Simulation summary

r2SCAN run on CoTeI, neutral I vacancy (VI) in a sheet, 36-atom supercell (remark: doubtful) finished: E_vac − E_VBM = 4.7 eV